First-principles data

A Si atom (bonded to 1 F at 1.62 Å, 1 N at 1.74 Å and 2 Si at 2.33 to 2.36 Å; bonded to the added F; 1.3 Å into the Si from the interface) at a regular Si-Si bond with added F (charge -1; 1.2 Å into the Si from the interface) in a stack of nitrogen-containing SiO₂ on the (001) surface of silicon was studied in r²SCAN ΔSCF on HSE06 geometries (remark: atoms' shifts narrowly missed their lab check; one small model of the interface; atoms move off their sites; the frozen core made Si's shifts 12% too large in test molecules), where its Si 2p core-level shift relative to the same atom in the defect-free structure equals 0.54 eV.